First-principles data

When monoclinic BiPbPd2 (Cm) (r2SCAN structure, axes c < a < b) is calculated with r2SCAN + Boltzmann transport with a constant mean free path (remark: this method missed its lab check; the mean Hall coefficient's sign depends on the scattering that is assumed; the bands' parts of the mean Hall coefficient nearly cancel, so unequal scattering could change even its sign), the direction-averaged ordinary low-field Hall coefficient RH at 295 K (negative for electrons) is 0.270 ×10⁻¹⁰ m³/C. We ran r2SCAN + Boltzmann transport with a constant mean free path on orthorhombic NiNbP (Pnma) (r2SCAN structure, axes b < a < c) (remark: this method missed its lab check; the mean Hall coefficient's sign depends on the scattering that is assumed; the bands' parts of the mean Hall coefficient nearly cancel, so unequal scattering could change even its sign) and found that its ordinary RH (B ∥ a, B → 0, 295 K) is 15.7 ×10⁻¹⁰ m³/C, its weak-field ordinary Hall coefficient at 295 K with the magnetic field along the b axis is 15.4 ×10⁻¹⁰ m³/C, its normal Hall coefficient at 295 K in a weak magnetic field parallel to c (negative for n-type conduction) is -24.5 ×10⁻¹⁰ m³/C and its direction-averaged ordinary low-field Hall coefficient RH at 295 K (negative for electrons) is 2.20 ×10⁻¹⁰ m³/C. When Li9Al4 (C2/m) (r2SCAN structure, axes b < c < a) is calculated with LAK + Boltzmann transport with a constant mean free path (remark: the same calculation in r2SCAN missed its lab check; a component's sign depends on the scattering that is assumed), the direction-averaged ordinary low-field Hall coefficient RH at 295 K (negative for electrons) is -0.887 ×10⁻¹⁰ m³/C. We ran r2SCAN + SOC + Boltzmann transport with a constant relaxation time on monoclinic PdCaSi (P21/c) (r2SCAN structure, axes b < a < c) (remark: the same calculation in r2SCAN missed its lab check on Hall coefficients for a constant mean free path; a component's sign depends on the scattering that is assumed) and found that its direction-averaged ordinary low-field Hall coefficient RH at 295 K (negative for electrons) is 7.19 ×10⁻¹⁰ m³/C. When hexagonal Ta5N6 (P63/mcm) (r2SCAN structure) is calculated with r2SCAN + SOC + Boltzmann transport with a constant relaxation time (remark: the same calculation in r2SCAN missed its lab check on Hall coefficients for a constant mean free path; a component's sign depends on the scattering that is assumed), the ordinary RH (B ∥ a, B → 0, 295 K) is -7.75 ×10⁻¹⁰ m³/C, the normal Hall coefficient at 295 K in a weak magnetic field parallel to c (negative for n-type conduction) is -3.76 ×10⁻¹⁰ m³/C and the direction-averaged ordinary low-field Hall coefficient RH at 295 K (negative for electrons) is -6.42 ×10⁻¹⁰ m³/C. We ran LAK + Boltzmann transport with a constant relaxation time on tetragonal Al3Y5C4 (P4/mbm) (r2SCAN structure) (remark: the same calculation in r2SCAN missed its lab check on Hall coefficients for a constant mean free path) and found that its ordinary RH (B ∥ a, B → 0, 295 K) is -5.89 ×10⁻¹⁰ m³/C, its normal Hall coefficient at 295 K in a weak magnetic field parallel to c (negative for n-type conduction) is -19.2 ×10⁻¹⁰ m³/C and its direction-averaged ordinary low-field Hall coefficient RH at 295 K (negative for electrons) is -10.3 ×10⁻¹⁰ m³/C. We ran HSE06 + Boltzmann transport with a constant mean free path on rhombohedral Pd4Y3 (R-3) (r2SCAN structure) (remark: the same calculation in r2SCAN missed its lab check; the mean Hall coefficient's sign depends on the scattering that is assumed) and found that its ordinary RH (B ∥ a, B → 0, 295 K) is 1.36 ×10⁻¹⁰ m³/C, its normal Hall coefficient at 295 K in a weak magnetic field parallel to c (negative for n-type conduction) is 4.78 ×10⁻¹⁰ m³/C and its direction-averaged ordinary low-field Hall coefficient RH at 295 K (negative for electrons) is 2.50 ×10⁻¹⁰ m³/C. We ran LAK + Boltzmann transport with a constant relaxation time on orthorhombic NiNbB2 (Pnma) (r2SCAN structure, axes b < a < c) (remark: the same calculation in r2SCAN missed its lab check on Hall coefficients for a constant mean free path; so anisotropic that a polycrystal's value can lie far from the mean) and found that its ordinary RH (B ∥ a, B → 0, 295 K) is -13.5 ×10⁻¹⁰ m³/C, its weak-field ordinary Hall coefficient at 295 K with the magnetic field along the b axis is 4.06 ×10⁻¹⁰ m³/C, its normal Hall coefficient at 295 K in a weak magnetic field parallel to c (negative for n-type conduction) is 0.583 ×10⁻¹⁰ m³/C and its direction-averaged ordinary low-field Hall coefficient RH at 295 K (negative for electrons) is -2.96 ×10⁻¹⁰ m³/C. When hcp zinc (r2SCAN structure) is calculated with r2SCAN + Boltzmann transport with a constant relaxation time (remark: this method missed its lab check on Hall coefficients for a constant mean free path; a component's sign depends on the scattering that is assumed), the ordinary RH (B ∥ a, B → 0, 295 K) is -0.534 ×10⁻¹⁰ m³/C, the normal Hall coefficient at 295 K in a weak magnetic field parallel to c (negative for n-type conduction) is 2.07 ×10⁻¹⁰ m³/C and the direction-averaged ordinary low-field Hall coefficient RH at 295 K (negative for electrons) is 0.334 ×10⁻¹⁰ m³/C. When hexagonal Hg3La (P63/mmc) (r2SCAN structure) is calculated with PBEsol + Boltzmann transport with a constant relaxation time (remark: the same calculation in r2SCAN missed its lab check on Hall coefficients for a constant mean free path; the mean Hall coefficient's sign depends on the scattering that is assumed), the ordinary RH (B ∥ a, B → 0, 295 K) is -1.68 ×10⁻¹⁰ m³/C, the normal Hall coefficient at 295 K in a weak magnetic field parallel to c (negative for n-type conduction) is -0.926 ×10⁻¹⁰ m³/C and the direction-averaged ordinary low-field Hall coefficient RH at 295 K (negative for electrons) is -1.43 ×10⁻¹⁰ m³/C. When Zr5Sn3Si (P63/mcm) (r2SCAN structure) is calculated with HSE06 + Boltzmann transport with a constant relaxation time (remark: the same calculation in r2SCAN missed its lab check on Hall coefficients for a constant mean free path; so anisotropic that a polycrystal's value can lie far from the mean), the ordinary RH (B ∥ a, B → 0, 295 K) is -2.25 ×10⁻¹⁰ m³/C, the normal Hall coefficient at 295 K in a weak magnetic field parallel to c (negative for n-type conduction) is -4.97 ×10⁻¹⁰ m³/C and the direction-averaged ordinary low-field Hall coefficient RH at 295 K (negative for electrons) is -3.16 ×10⁻¹⁰ m³/C. We ran LAK + Boltzmann transport with a constant mean free path on orthorhombic Au3Rb2 (Immm) (r2SCAN structure, axes a < b < c) (remark: the same calculation in r2SCAN missed its lab check; so anisotropic that a polycrystal's value can lie far from the mean) and found that its ordinary RH (B ∥ a, B → 0, 295 K) is -6.81 ×10⁻¹⁰ m³/C, its weak-field ordinary Hall coefficient at 295 K with the magnetic field along the b axis is -7.17 ×10⁻¹⁰ m³/C, its normal Hall coefficient at 295 K in a weak magnetic field parallel to c (negative for n-type conduction) is 1.01 ×10⁻¹⁰ m³/C and its direction-averaged ordinary low-field Hall coefficient RH at 295 K (negative for electrons) is -4.33 ×10⁻¹⁰ m³/C. We ran HSE06 + Boltzmann transport with a constant relaxation time on orthorhombic RhMoP (Pnma) (r2SCAN structure, axes b < a < c) (remark: the same calculation in r2SCAN missed its lab check on Hall coefficients for a constant mean free path; the mean Hall coefficient's sign depends on the scattering that is assumed; so anisotropic that a polycrystal's value can lie far from the mean) and found that its ordinary RH (B ∥ a, B → 0, 295 K) is 24.8 ×10⁻¹⁰ m³/C, its weak-field ordinary Hall coefficient at 295 K with the magnetic field along the b axis is -35.7 ×10⁻¹⁰ m³/C, its normal Hall coefficient at 295 K in a weak magnetic field parallel to c (negative for n-type conduction) is 21.8 ×10⁻¹⁰ m³/C and its direction-averaged ordinary low-field Hall coefficient RH at 295 K (negative for electrons) is 3.63 ×10⁻¹⁰ m³/C. We ran LAK + Boltzmann transport with a constant relaxation time on tetragonal CuZr4P (P4/mcc) (r2SCAN structure) (remark: the same calculation in r2SCAN missed its lab check on Hall coefficients for a constant mean free path) and found that its ordinary RH (B ∥ a, B → 0, 295 K) is 0.665 ×10⁻¹⁰ m³/C, its normal Hall coefficient at 295 K in a weak magnetic field parallel to c (negative for n-type conduction) is 0.782 ×10⁻¹⁰ m³/C and its direction-averaged ordinary low-field Hall coefficient RH at 295 K (negative for electrons) is 0.704 ×10⁻¹⁰ m³/C. When beta′-RuNb (r2SCAN structure) is calculated with HSE06 + Boltzmann transport with a constant relaxation time (remark: the same calculation in r2SCAN missed its lab check on Hall coefficients for a constant mean free path; the lattice has imaginary phonons at 295 K in one or more functionals; the mean Hall coefficient's sign depends on the scattering that is assumed), the ordinary RH (B ∥ a, B → 0, 295 K) is 0.161 ×10⁻¹⁰ m³/C, the normal Hall coefficient at 295 K in a weak magnetic field parallel to c (negative for n-type conduction) is 0.548 ×10⁻¹⁰ m³/C and the direction-averaged ordinary low-field Hall coefficient RH at 295 K (negative for electrons) is 0.290 ×10⁻¹⁰ m³/C. When cubic niobium (Nb) (Im-3m) is calculated with PBEsol + Boltzmann transport with electron-phonon scattering (remark: the same calculation in r2SCAN missed its lab check on Hall coefficients for a constant mean free path), the ordinary Hall effect (OHE) coefficient at 295 K (weak field, negative for electrons) is 0.776 ×10⁻¹⁰ m³/C and the phonon-limited Hall mobility μH at 295 K is 4.9 cm²/(V s).